Relaxed structures from a DFT study of the reaction SiF4(g) → SiF3* + F* (dissociative adsorption) at two neighbouring top atoms (bare Si and bare Si) on otherwise H-covered 4H-SiC(0001)

They can include metastable forms and reference structures, such as a clean host or a free molecule. Learned potentials proposed many of the starting structures, and made any amorphous part.

A slab (C48F4H22Si49), relaxed in r2SCAN+rVV10 with the first 36 atoms held:
123
Lattice="10.6518 0 0 -5.3259 9.2247 0 0 0 27.5" pbc="T T F"
H 1.775 0 6
H 7.101 0 6
H -0.888 1.538 6
H 4.438 1.538 6
H 1.775 3.075 6
H 7.101 3.075 6
H -0.888 4.612 6
H 4.438 4.612 6
H -3.551 6.15 6
H 1.775 6.15 6
H -0.888 7.687 6
H 4.438 7.687 6
C 1.775 0 7.08
C 7.101 0 7.08
C -0.888 1.538 7.08
C 4.438 1.538 7.08
C 1.775 3.075 7.08
C 7.101 3.075 7.08
C -0.888 4.612 7.08
C 4.438 4.612 7.08
C -3.551 6.15 7.08
C 1.775 6.15 7.08
C -0.888 7.687 7.08
C 4.438 7.687 7.08
Si 3.551 0 7.707
Si 8.877 0 7.707
Si 0.888 1.538 7.707
Si 6.213 1.538 7.707
Si -1.775 3.075 7.707
Si 3.551 3.075 7.707
Si 0.888 4.612 7.707
Si 6.213 4.612 7.707
Si -1.775 6.15 7.707
Si 3.551 6.15 7.707
Si -4.438 7.687 7.707
Si 0.888 7.687 7.707
C 3.55 0 9.59
C 8.878 -0.001 9.589
C 0.888 1.537 9.59
C 6.213 1.536 9.588
C -1.774 3.075 9.588
C 3.549 3.074 9.588
C 0.888 4.612 9.589
C 6.213 4.613 9.588
C -1.775 6.151 9.589
C 3.551 6.15 9.589
C -4.438 7.688 9.59
C 0.887 7.687 9.589
Si 0.001 0 10.225
Si 5.324 -0.001 10.224
Si 2.662 1.537 10.225
Si 7.99 1.537 10.22
Si 0.001 3.074 10.223
Si 5.325 3.074 10.22
Si -2.663 4.613 10.22
Si 2.663 4.613 10.222
Si 0 6.15 10.222
Si 5.326 6.152 10.224
Si -2.663 7.688 10.226
Si 2.663 7.687 10.222
C 2.662 1.537 12.118
C 7.991 1.537 12.107
C 0.002 3.073 12.115
C 5.324 3.073 12.107
C -2.664 4.614 12.107
C 2.663 4.613 12.111
C 0 6.149 12.112
C 5.327 6.153 12.115
C -2.663 7.689 12.118
C 2.663 7.688 12.111
C -5.325 9.224 12.119
C -0.003 9.224 12.114
Si 3.549 0 12.75
Si 8.875 0 12.741
Si 0.888 1.533 12.747
Si 6.216 1.537 12.733
Si -1.777 3.077 12.734
Si 3.551 3.076 12.738
Si 0.888 4.613 12.737
Si 6.212 4.61 12.732
Si -1.775 6.149 12.741
Si 3.551 6.151 12.74
Si 0.888 7.687 12.74
Si -4.435 7.689 12.752
C 3.553 0.002 14.643
C 8.876 0.001 14.624
C 0.887 1.54 14.646
C 6.219 1.537 14.609
C -1.779 3.081 14.61
C 3.545 3.076 14.629
C 0.89 4.61 14.626
C 6.208 4.605 14.606
C -1.775 6.149 14.624
C 3.551 6.15 14.623
C -4.435 7.687 14.648
C 0.889 7.686 14.621
Si 7.1 0.001 15.241
Si 4.455 1.543 15.244
Si 9.746 1.548 15.245
Si 1.774 3.081 15.207
Si 7.1 3.075 15.234
Si -0.891 4.61 15.246
Si 4.441 4.616 15.244
Si 7.099 6.129 15.241
Si 1.778 6.152 15.248
Si -0.882 7.682 15.246
Si 4.433 7.686 15.248
Si 1.781 0.001 15.289
H 7.093 0.006 16.731
H 4.507 1.559 16.725
H 9.703 1.574 16.726
H 7.098 3.076 16.723
H -0.899 4.609 16.733
H 4.459 4.621 16.732
H 7.086 6.065 16.721
H 1.776 6.161 16.736
H -0.872 7.683 16.736
H 4.425 7.679 16.738
F 1.759 3.075 16.811
Si -3.53 9.209 17.693
F 0.382 0.325 18.308
F 2.826 0.987 18.34
F -3.141 7.789 18.27

A slab (C48F4H22Si49), relaxed in r2SCAN+rVV10 with the first 36 atoms held:
123
Lattice="10.6518 0 0 -5.3259 9.2247 0 0 0 27.5" pbc="T T F"
H 1.775 0 6
H 7.101 0 6
H -0.888 1.538 6
H 4.438 1.538 6
H 1.775 3.075 6
H 7.101 3.075 6
H -0.888 4.612 6
H 4.438 4.612 6
H -3.551 6.15 6
H 1.775 6.15 6
H -0.888 7.687 6
H 4.438 7.687 6
C 1.775 0 7.08
C 7.101 0 7.08
C -0.888 1.538 7.08
C 4.438 1.538 7.08
C 1.775 3.075 7.08
C 7.101 3.075 7.08
C -0.888 4.612 7.08
C 4.438 4.612 7.08
C -3.551 6.15 7.08
C 1.775 6.15 7.08
C -0.888 7.687 7.08
C 4.438 7.687 7.08
Si 3.551 0 7.707
Si 8.877 0 7.707
Si 0.888 1.538 7.707
Si 6.213 1.538 7.707
Si -1.775 3.075 7.707
Si 3.551 3.075 7.707
Si 0.888 4.612 7.707
Si 6.213 4.612 7.707
Si -1.775 6.15 7.707
Si 3.551 6.15 7.707
Si -4.438 7.687 7.707
Si 0.888 7.687 7.707
C 3.549 0.001 9.588
C 8.877 0 9.588
C 0.888 1.538 9.59
C 6.213 1.538 9.588
C -1.774 3.075 9.589
C 3.55 3.075 9.59
C 0.888 4.612 9.59
C 6.213 4.612 9.589
C -1.775 6.15 9.589
C 3.55 6.148 9.589
C -4.438 7.688 9.589
C 0.887 7.687 9.588
Si 0.001 0.001 10.223
Si 5.325 0.001 10.22
Si 2.662 1.538 10.225
Si 7.99 1.538 10.22
Si 0.001 3.075 10.225
Si 5.324 3.076 10.224
Si -2.663 4.612 10.222
Si 2.663 4.612 10.226
Si 0.001 6.148 10.224
Si 5.326 6.15 10.222
Si -2.663 7.687 10.222
Si 2.663 7.686 10.22
C 0.002 0.002 12.115
C 5.324 0.002 12.107
C 2.662 1.538 12.118
C 7.991 1.538 12.107
C 0.001 3.076 12.119
C 5.323 3.076 12.114
C -2.663 4.612 12.111
C 2.663 4.611 12.118
C 0.001 6.146 12.115
C 5.326 6.151 12.112
C -2.662 7.687 12.111
C 2.662 7.686 12.106
Si 3.551 -0.001 12.738
Si 0.888 1.542 12.747
Si 6.216 1.538 12.733
Si 8.875 3.075 12.741
Si 6.214 4.613 12.74
Si -1.775 6.148 12.74
Si 3.551 6.151 12.741
Si -4.438 7.686 12.738
Si 0.886 7.689 12.732
Si 3.549 9.223 12.733
Si 3.549 3.074 12.75
Si 0.891 4.61 12.753
C 3.545 -0.001 14.628
C 0.887 1.535 14.646
C 6.219 1.538 14.609
C -1.775 3.075 14.623
C 3.553 3.073 14.643
C 0.891 4.613 14.648
C 6.215 4.614 14.621
C -1.775 6.149 14.623
C 3.551 6.151 14.623
C -4.436 7.69 14.626
C 0.882 7.695 14.606
C 3.547 9.219 14.61
Si 7.1 0 15.233
Si 4.455 1.531 15.244
Si 9.746 1.527 15.245
Si 7.1 3.074 15.241
Si -0.893 4.613 15.248
Si 4.444 4.617 15.246
Si -3.548 6.148 15.247
Si 1.774 6.171 15.241
Si -0.885 7.684 15.244
Si 4.435 7.69 15.245
Si -3.552 9.219 15.207
Si 1.781 3.074 15.289
H 4.508 1.515 16.725
H 9.702 1.501 16.726
H 7.094 3.069 16.731
H -0.901 4.619 16.739
H 4.453 4.618 16.736
H 7.102 6.138 16.736
H 1.762 6.236 16.721
H -0.867 7.679 16.732
H 4.426 7.69 16.733
H 1.772 9.224 16.723
F 1.76 0.001 16.812
Si 1.796 3.088 17.694
F 2.838 2.096 18.337
F 0.387 2.73 18.31
F 2.168 4.512 18.272

A slab (C48F4H22Si49), relaxed in r2SCAN+rVV10 with the first 36 atoms held:
123
Lattice="10.6518 0 0 -5.3259 9.2247 0 0 0 27.5" pbc="T T F"
H 1.775 0 6
H 7.101 0 6
H -0.888 1.538 6
H 4.438 1.538 6
H 1.775 3.075 6
H 7.101 3.075 6
H -0.888 4.612 6
H 4.438 4.612 6
H -3.551 6.15 6
H 1.775 6.15 6
H -0.888 7.687 6
H 4.438 7.687 6
C 1.775 0 7.08
C 7.101 0 7.08
C -0.888 1.538 7.08
C 4.438 1.538 7.08
C 1.775 3.075 7.08
C 7.101 3.075 7.08
C -0.888 4.612 7.08
C 4.438 4.612 7.08
C -3.551 6.15 7.08
C 1.775 6.15 7.08
C -0.888 7.687 7.08
C 4.438 7.687 7.08
Si 3.551 0 7.707
Si 8.877 0 7.707
Si 0.888 1.538 7.707
Si 6.213 1.538 7.707
Si -1.775 3.075 7.707
Si 3.551 3.075 7.707
Si 0.888 4.612 7.707
Si 6.213 4.612 7.707
Si -1.775 6.15 7.707
Si 3.551 6.15 7.707
Si -4.438 7.687 7.707
Si 0.888 7.687 7.707
C 3.549 0.001 9.589
C 8.877 0 9.588
C 0.888 1.538 9.59
C 6.213 1.539 9.588
C -1.774 3.076 9.589
C 3.55 3.075 9.59
C 0.888 4.612 9.59
C 6.213 4.612 9.589
C -1.775 6.149 9.588
C 3.551 6.148 9.589
C -4.438 7.688 9.589
C 0.887 7.687 9.588
Si 0.001 0.001 10.223
Si 5.325 0.001 10.219
Si 2.662 1.539 10.225
Si 7.989 1.538 10.22
Si 0.001 3.075 10.225
Si 5.324 3.075 10.224
Si -2.664 4.613 10.222
Si 2.663 4.611 10.226
Si 0 6.148 10.224
Si 5.327 6.15 10.221
Si -2.663 7.686 10.221
Si 2.663 7.687 10.219
C 0.002 0.002 12.115
C 5.325 0.001 12.106
C 2.662 1.538 12.118
C 7.99 1.538 12.106
C 0.001 3.076 12.119
C 5.322 3.076 12.116
C 2.663 4.61 12.118
C 7.987 4.613 12.11
C 0.001 6.147 12.115
C 5.327 6.151 12.111
C -2.662 7.686 12.11
C 2.662 7.686 12.105
Si 0.888 1.541 12.748
Si 6.215 1.538 12.734
Si 8.874 3.075 12.737
Si 6.213 4.613 12.74
Si -1.775 6.148 12.74
Si 3.552 6.151 12.736
Si -4.437 7.687 12.738
Si 0.887 7.689 12.733
Si -1.773 9.223 12.734
Si 3.548 9.223 12.733
Si 3.547 3.074 12.753
Si 0.89 4.611 12.753
C 0.887 1.533 14.649
C 6.218 1.537 14.611
C 8.874 3.075 14.616
C 0.89 4.614 14.648
C 6.213 4.614 14.624
C -1.776 6.148 14.624
C 3.554 6.153 14.614
C -4.434 7.692 14.629
C 0.884 7.693 14.609
C -1.778 9.222 14.619
C 3.546 9.22 14.612
C 3.55 3.073 14.651
Si 7.099 0 15.235
Si 4.452 1.527 15.244
Si 9.744 1.53 15.242
Si 7.1 3.074 15.24
Si -0.895 4.61 15.246
Si 4.441 4.622 15.246
Si -3.548 6.148 15.249
Si 1.781 6.17 15.239
Si -0.885 7.684 15.243
Si 4.435 7.69 15.244
Si -3.544 9.22 15.206
Si 1.774 3.076 15.292
H 7.1 0 16.725
H 4.494 1.488 16.725
H 9.691 1.527 16.723
H 7.1 3.069 16.73
H -0.911 4.594 16.736
H 4.435 4.643 16.737
H 7.101 6.138 16.738
H 1.803 6.228 16.72
H -0.87 7.683 16.731
H 4.424 7.686 16.732
F 1.815 0.002 16.81
Si 1.756 3.09 17.7
F 0.724 2.086 18.343
F 3.169 2.74 18.311
F 1.373 4.508 18.285

A slab (C48F4H22Si49), relaxed in r2SCAN+rVV10 with the first 36 atoms held:
123
Lattice="10.6518 0 0 -5.3259 9.2247 0 0 0 27.5" pbc="T T F"
H 1.775 0 6
H 7.101 0 6
H -0.888 1.538 6
H 4.438 1.538 6
H 1.775 3.075 6
H 7.101 3.075 6
H -0.888 4.612 6
H 4.438 4.612 6
H -3.551 6.15 6
H 1.775 6.15 6
H -0.888 7.687 6
H 4.438 7.687 6
C 1.775 0 7.08
C 7.101 0 7.08
C -0.888 1.538 7.08
C 4.438 1.538 7.08
C 1.775 3.075 7.08
C 7.101 3.075 7.08
C -0.888 4.612 7.08
C 4.438 4.612 7.08
C -3.551 6.15 7.08
C 1.775 6.15 7.08
C -0.888 7.687 7.08
C 4.438 7.687 7.08
Si 3.551 0 7.707
Si 8.877 0 7.707
Si 0.888 1.538 7.707
Si 6.213 1.538 7.707
Si -1.775 3.075 7.707
Si 3.551 3.075 7.707
Si 0.888 4.612 7.707
Si 6.213 4.612 7.707
Si -1.775 6.15 7.707
Si 3.551 6.15 7.707
Si -4.438 7.687 7.707
Si 0.888 7.687 7.707
C 3.55 0 9.59
C 8.878 0 9.589
C 0.888 1.537 9.59
C 6.213 1.536 9.588
C -1.774 3.075 9.588
C 3.549 3.074 9.589
C 0.888 4.612 9.588
C 6.213 4.613 9.588
C -1.775 6.151 9.589
C 3.551 6.15 9.588
C -4.438 7.688 9.59
C 0.887 7.688 9.588
Si 0.001 0 10.226
Si 5.323 0 10.224
Si 2.662 1.536 10.226
Si 7.989 1.537 10.22
Si 0.001 3.074 10.224
Si 5.326 3.075 10.22
Si -2.663 4.613 10.22
Si 2.663 4.613 10.222
Si 0.001 6.149 10.221
Si 5.326 6.152 10.224
Si -2.663 7.689 10.226
Si 2.662 7.687 10.222
C 0.002 -0.001 12.119
C 5.322 -0.001 12.116
C 2.662 1.536 12.119
C 7.989 1.538 12.107
C 0.002 3.073 12.116
C 5.325 3.074 12.106
C -2.663 4.613 12.106
C 2.664 4.613 12.11
C 0.001 6.149 12.111
C 5.327 6.153 12.115
C -2.663 7.689 12.119
C 2.662 7.687 12.11
Si 8.874 0 12.737
Si 0.888 1.534 12.749
Si 6.215 1.537 12.735
Si 3.553 3.077 12.734
Si 8.874 3.076 12.735
Si 0.889 4.613 12.738
Si 6.213 4.611 12.733
Si -1.774 6.148 12.736
Si 3.55 6.151 12.74
Si 0.887 7.687 12.741
Si 3.547 0 12.754
Si -4.436 7.689 12.753
C 8.874 0 14.615
C 6.217 1.537 14.614
C 3.548 3.078 14.619
C 8.873 3.08 14.614
C 0.891 4.608 14.629
C 6.21 4.607 14.61
C -1.772 6.147 14.613
C 3.55 6.152 14.624
C -4.436 7.686 14.649
C 0.887 7.686 14.623
C 3.549 0.002 14.651
C 0.887 1.542 14.651
Si 7.1 0.001 15.242
Si 4.45 1.547 15.246
Si 9.744 1.544 15.243
Si 1.782 3.081 15.206
Si 7.099 3.075 15.237
Si -0.891 4.61 15.244
Si 4.441 4.616 15.244
Si 7.107 6.13 15.239
Si 1.778 6.152 15.25
Si -0.885 7.678 15.246
Si 4.43 7.69 15.245
Si 1.774 -0.001 15.294
H 7.103 0.005 16.732
H 9.69 1.54 16.725
H 4.486 1.586 16.728
H 7.099 3.076 16.726
H -0.903 4.618 16.732
H 4.456 4.618 16.732
H 7.136 6.075 16.72
H 1.776 6.162 16.738
H -0.89 7.652 16.736
H 4.413 7.71 16.736
F 1.819 3.081 16.81
Si -3.575 9.195 17.706
F 3.176 0.255 18.324
F -4.023 7.792 18.28
F 0.762 1.012 18.354

A slab (C48F4H22Si49), relaxed in r2SCAN+rVV10 with the first 36 atoms held:
123
Lattice="10.6518 0 0 -5.3259 9.2247 0 0 0 27.5" pbc="T T F"
H 1.775 0 6
H 7.101 0 6
H -0.888 1.538 6
H 4.438 1.538 6
H 1.775 3.075 6
H 7.101 3.075 6
H -0.888 4.612 6
H 4.438 4.612 6
H -3.551 6.15 6
H 1.775 6.15 6
H -0.888 7.687 6
H 4.438 7.687 6
C 1.775 0 7.08
C 7.101 0 7.08
C -0.888 1.538 7.08
C 4.438 1.538 7.08
C 1.775 3.075 7.08
C 7.101 3.075 7.08
C -0.888 4.612 7.08
C 4.438 4.612 7.08
C -3.551 6.15 7.08
C 1.775 6.15 7.08
C -0.888 7.687 7.08
C 4.438 7.687 7.08
Si 3.551 0 7.707
Si 8.877 0 7.707
Si 0.888 1.538 7.707
Si 6.213 1.538 7.707
Si -1.775 3.075 7.707
Si 3.551 3.075 7.707
Si 0.888 4.612 7.707
Si 6.213 4.612 7.707
Si -1.775 6.15 7.707
Si 3.551 6.15 7.707
Si -4.438 7.687 7.707
Si 0.888 7.687 7.707
C 3.55 0.002 9.589
C 8.877 0 9.589
C 0.888 1.538 9.59
C 6.213 1.538 9.589
C -1.774 3.074 9.589
C 3.549 3.075 9.59
C 0.888 4.611 9.59
C 6.213 4.611 9.587
C 3.549 6.149 9.589
C -1.774 6.15 9.587
C -4.439 7.688 9.587
C 0.888 7.687 9.589
Si 0 0.003 10.224
Si 5.326 0 10.222
Si 2.663 1.539 10.226
Si 7.988 1.537 10.222
Si 0.002 3.074 10.226
Si 5.323 3.074 10.224
Si -2.662 4.612 10.218
Si 2.662 4.611 10.226
Si 0.002 6.148 10.224
Si 5.325 6.149 10.218
Si -2.663 7.688 10.218
Si 2.663 7.688 10.222
C 0.001 0.004 12.116
C 2.663 1.54 12.12
C 7.987 1.537 12.111
C 0.002 3.074 12.121
C 5.322 3.074 12.115
C -2.66 4.612 12.103
C 2.661 4.612 12.119
C 0.003 6.147 12.115
C 5.324 6.148 12.104
C -2.664 7.69 12.104
C 2.664 7.689 12.111
C 0 9.223 12.112
Si 8.876 0.002 12.742
Si 6.212 1.537 12.741
Si 8.874 3.074 12.737
Si 6.218 4.612 12.728
Si -1.777 6.152 12.729
Si 3.551 6.151 12.738
Si 0.889 7.686 12.74
Si 6.211 7.684 12.727
Si -1.773 9.224 12.736
Si 0.891 1.54 12.753
Si 3.547 3.077 12.755
Si 0.888 4.609 12.754
C 8.875 0.002 14.627
C 6.211 1.536 14.626
C 8.875 3.073 14.617
C 6.224 4.613 14.6
C -1.779 6.158 14.603
C 3.552 6.152 14.618
C 0.889 7.688 14.623
C 6.211 7.683 14.607
C -1.778 9.223 14.624
C 0.896 1.531 14.659
C 3.551 3.081 14.652
C 0.883 4.609 14.651
Si 7.099 0 15.247
Si 7.1 3.078 15.238
Si -0.911 4.622 15.237
Si 4.462 4.627 15.237
Si -3.548 6.147 15.232
Si 1.779 6.155 15.247
Si -0.887 7.681 15.243
Si 4.438 7.688 15.243
Si -3.548 9.199 15.2
Si 4.439 1.536 15.252
Si 9.756 1.539 15.252
Si 1.778 3.078 15.304
H 4.439 1.529 16.743
H 9.745 1.558 16.743
H 7.094 3.088 16.728
H -0.987 4.652 16.714
H 4.535 4.666 16.713
H 7.102 6.134 16.719
H 1.789 6.16 16.738
H -0.881 7.669 16.73
H 4.44 7.68 16.731
H 1.772 9.224 16.737
F -3.54 9.109 16.794
Si 1.778 3.178 17.723
F 0.508 3.936 18.281
F 3.022 3.981 18.275
F 1.805 1.795 18.47
